Computed values

O_N substitutional at a three-Ga-backed N dangling-bond site near the Al2SiO5/GaN(0001) interface, 1.3 Å from the Al2SiO5/N-face GaN(000-1) interface (interface 2), on the GaN side
functional: DFT-r2SCAN
remark: one site in one model; shallow levels aren't counted
stable charge across the gap of GaN: 0.00 e

Al2O3/GaN(0001) interface with a nearby oxygen vacancy, GaN(0001)/a-Al2O3, Ga face, interface 1, distance 2.7 Å into a-Al2O3
functional: DFT-HSE06
remark: one site in one model; shallow levels aren't counted; includes a wider rearrangement of the stack; a lower structure may be missing
stable charge across the gap of GaN: 2 e

O on N's site near the interface of pseudomorphic Al0.25Ga0.75N on GaN(0001), 3.4 Å into the Al0.25Ga0.75N from interface 1, the Ga face, (0001), of GaN against Al0.25Ga0.75N
functional: HISS
remark: one site in one model; shallow levels aren't counted
stable charge across the gap of GaN: 1 e